[PBEsol on r²SCAN+rVV10 geometries] slab model of the monoclinic Hf0.5Zr0.5O2 (-111) surface (P21/c, free-standing, 6 cation layers), Hf and Zr in alternate planes, with 2 H2O taken up on each face, doped with 2 Gd for Hf and 1 O vacancy per 44 Å² cell, dopants in the middle layers (remark: not checked against measurements): solution energy (taking up bixbyite Gd2O3 and giving off monoclinic HfO2) = 0.667 eV per Gd